First-principles data

| Formula | Symmetry | System | Method | Remark | Result |
|---|---|---|---|---|---|
| La2Rh | R-3m | ε_biax = -2.4% in the (0001) plane | r²SCAN | - | density of states within about 0.2 eV of the Fermi level 0.996 states/eV per atom; mean Fermi velocity 3.643 10⁵ m/s; energy relative to the unstrained cell 5.542 meV/atom; mean in-plane stress, positive in tension -1.321 GPa |
| HfZrZnIn | I4/mmm | - | r²SCAN | - | density of states within about 0.2 eV of the Fermi level 0.790 states/eV per atom |
| ZrAgGe2 | P4/nmm | - | GGA-PBEsol | doubtful | density of states within about 0.2 eV of the Fermi level 0.443 states/eV per atom |
| KNiF2Cl2 | P4/mmm | on the lattice of KTiF2Cl2 | PBEsol+U | - | density of states within about 0.2 eV of the Fermi level 0.199 states/eV per atom |
| Nb4GaC2P | P-6m2 | - | GGA-PBEsol | doubtful: the average over energy may be far from the value at the Fermi level itself, and can even change the other way | density of states within about 0.2 eV of the Fermi level 0.372 states/eV per atom |
| ZrTa3Si2 | Fmm2 | - | LDA | - | density of states within about 0.2 eV of the Fermi level 0.603 states/eV per atom |
| TaV2SiC4 | P3m1 | - | TM | - | density of states within about 0.2 eV of the Fermi level 0.595 states/eV per atom |
| Al2ZrN2 | R-3m | - | HSE06+D3(BJ) | - | density of states within about 0.2 eV of the Fermi level 0.191 states/eV per atom |
| Heusler NbNi2Sn | - | - | r²SCAN | - | density of states within about 0.2 eV of the Fermi level 0.512 states/eV per atom; mean Fermi velocity 4.267 10⁵ m/s; Drude plasma energy (mean over directions) 4.446 eV; resistivity times mean free path, ρλ (mean over directions) 11.85 10⁻¹⁶ Ω m² |
| Ru2PtAl3 | Cmmm | - | WC | - | density of states within about 0.2 eV of the Fermi level 0.262 states/eV per atom |
| AlB3Sb4 | R3m | - | r2SCAN+SOC | - | density of states within about 0.2 eV of the Fermi level 0.084 states/eV per atom |
| LuAs2P | Pm | - | GGA-PBEsol | - | density of states within about 0.2 eV of the Fermi level 0.145 states/eV per atom; mean Fermi velocity 3.956 10⁵ m/s |
| HfTaTi2N4 | Cmmm | - | optB88-vdW | - | density of states within about 0.2 eV of the Fermi level 0.438 states/eV per atom |
| RuCuGaAl | F-43m | - | HSE03 | - | density of states within about 0.2 eV of the Fermi level 0.360 states/eV per atom; mean Fermi velocity 7.907 10⁵ m/s |
| MgScAu2 | Fm-3m | - | GGA-PBEsol | - | density of states within about 0.2 eV of the Fermi level 0.507 states/eV per atom; mean Fermi velocity 7.412 10⁵ m/s; Drude plasma energy (mean over directions) 6.571 eV; resistivity times mean free path, ρλ (mean over directions) 9.121 10⁻¹⁶ Ω m² |
| IrPtCu2 | P4mm | at the lattice parameters of IrNiCu2 | HSE | - | density of states within about 0.2 eV of the Fermi level 0.538 states/eV per atom; mean Fermi velocity 5.392 10⁵ m/s |
| Ta2WVC2 | Pm | - | LAK | - | density of states within about 0.2 eV of the Fermi level 0.415 states/eV per atom |
| V2CP MAX phase | - | - | HSE | - | density of states within about 0.2 eV of the Fermi level 0.285 states/eV per atom |
| W2NbC2Si | Amm2 | - | HSE | - | density of states within about 0.2 eV of the Fermi level 0.336 states/eV per atom |
| CuZn2Ge | Pmm2 | - | HSE12s | - | density of states within about 0.2 eV of the Fermi level 0.232 states/eV per atom; mean Fermi velocity 10.62 10⁵ m/s |
| Zr3IrGa5 | P-62m | - | HSE | - | density of states within about 0.2 eV of the Fermi level 0.285 states/eV per atom |
| Hf3TaNi2 | Fmm2 | - | HSE | - | density of states within about 0.2 eV of the Fermi level 0.591 states/eV per atom |
| L12 TiRh3 | - | +3% uniaxial strain parallel to [001] | GGA-PBEsol | - | density of states within about 0.2 eV of the Fermi level 0.937 states/eV per atom; mean Fermi velocity 4.024 10⁵ m/s; energy relative to the unstrained cell 9.798 meV/atom; uniaxial stress, positive in tension 7.518 GPa |
| BaZnGe | P63/mmc | ε_biax = +0.8% in the (0001) plane | HSE | - | density of states within about 0.2 eV of the Fermi level 0.100 states/eV per atom; energy relative to the unstrained cell 1.061 meV/atom; mean in-plane stress, positive in tension 0.814 GPa |
| Mg4Zn2In | R-3m | - | HSEsol | doubtful: the k-mesh, or the interpolation on it, may be too coarse | density of states within about 0.2 eV of the Fermi level 0.335 states/eV per atom |
| La2Ir2Au | Immm | - | r²SCAN | - | density of states within about 0.2 eV of the Fermi level 0.666 states/eV per atom; Drude plasma energy (mean over directions) 3.756 eV; resistivity times mean free path, ρλ (mean over directions) 17.40 10⁻¹⁶ Ω m² |
| CSi7 | R3m | - | LDA | - | density of states within about 0.2 eV of the Fermi level 0.100 states/eV per atom |
| ZrTaSeTe3 | P3m1 | - | LDA | - | density of states within about 0.2 eV of the Fermi level 0.531 states/eV per atom |
| Pd2AuSbSn | P3m1 | - | optB88-vdW | - | density of states within about 0.2 eV of the Fermi level 0.424 states/eV per atom |
| Hf2Mo2C3 | I4/mmm | - | r²SCAN | - | density of states within about 0.2 eV of the Fermi level 0.450 states/eV per atom |
| VPt | P4/mmm | - | optB86b-vdW | - | density of states within about 0.2 eV of the Fermi level 0.715 states/eV per atom; mean Fermi velocity 4.425 10⁵ m/s |
| CsVTe3 | C2221 | - | HSE | - | density of states within about 0.2 eV of the Fermi level 0.178 states/eV per atom |